First-principles data

orthorhombic nickel ruthenium silicide NiRuSi in Pnma by r2SCAN meta-GGA -> Ni–Si nearest-neighbor distance 2.33 Å, Ru–Si nearest-neighbor distance 2.40 Å
SnSbO2Br in Cmcm by r2SCAN meta-GGA -> mean net atomic charge of Sn from Bader analysis 1.41 e, mean net atomic charge of Sb from Bader analysis 1.91 e, mean net atomic charge of O from Bader analysis -1.31 e, mean net atomic charge of Br from Bader analysis -0.70 e